Calculated properties

The band of the C-C stretch of CH3 bonded to C (one mode per cell) at the reacting site after the step O-SiMe3* + AlMe2(OiPr) → O-AlMe(OiPr)* + SiMe4 (earlier: SiMe3(NMe2) binds at O-H and loses NMe2 as HNMe2) on α-cristobalite SiO2(101) slab bearing 4.9 single silanols (≡Si-OH) per square nanometer of surface (in-plane cell area of 1.6 nm²) was studied in PBEsol (remark: the product may have lower forms), where its average length of the bonds undergoing the stretching vibration equals 1.517 Å.